Simulation summary

compound & case & theory & remark & result \\
\hline
amorphous form of InGaZnO₄ & Ga atom (bonded to 4 O; 3.74 Å from the defect) at an O vacancy holding two H (charge 0; as two H on metals; the missing O was bonded to 3 In and 1 Zn; nearest metals In at 1.8 Å, Zn at 2.0 Å, In at 2.2 Å, In at 2.6 Å and Ga at 3.5 Å) & r2SCAN & such values missed their lab check; a learned potential made the glass; includes a lasting rearrangement of the glass & ⁷¹Ga quadrupolar coupling constant C_Q -25.3 MHz; EFG asymmetry parameter η 0.79 \\
amorphous SiO₂ with 4.1 OH/nm² & reaction O-H* + Al(iBu)3 → O-Al(iBu)2* + isobutane (Al(iBu)3 = triisobutylaluminium), surface cell area 1.45 nm² & ωB97M-V//r²SCAN+rVV10 & r2SCAN+rVV10 missed its lab check on barriers; one patch of a glass that a learned potential made; the adsorbed and transition states count from slightly different forms of the surface; the reference surface relaxed to a lower form; the slab has a lower form & activation barrier relative to the adsorbed state 0.57 eV \\